tungstenite (tungsten(IV) sulfide) in P6₃/mmc, hexagonal, -4.5% [1-100] uniaxial strain / r2SCAN+rVV10 / calculated lowest direct bandgap: 2.099 eV [experiment: unstrained WS2 (P63/mmc): smallest direct gap = 1.98 eV (300 K, A exciton transition energy, exciton binding not added)]
SnLaRbBr₆ in P312, trigonal, +2% (11-20) biaxial strain / sX-LDA / calculated lowest direct bandgap: 3.973 eV